Simulation summary

- HfSiO4 (space group I41/amd), B on Si's site next to Si on Hf's site, charge 0, spin 1/2, about C1 symmetry, nucleus: Si with 4 O at 1.59 to 1.66 Å, 3.13 Å from the atom with the most spin: HSE06 (remark: a lower, rearranged state exists; the isotropic part lacks core polarization) A$_{iso}$(²⁹Si) 7.32 MHz, ²⁹Si dipolar hyperfine coupling T (A∥ = a$_{iso}$ + 2T) 0.81 MHz
- Al vacancy near the interface of pseudomorphic Al$_{0.5}$Ga$_{0.5}$N on GaN(0001), Al$_{0.5}$Ga$_{0.5}$N side of interface 2, which is the N-polar (000$\bar{1}$) face of GaN, 3.5 Å in, 4 N nearest neighbours: HSE06 (remark: one site in one model; the defect moves or rebonds away from this site) total spin magnetisation in charge state +3 0.00 μB, d$_{min}$(N–N) across the vacancy, q = +3 1.26 Å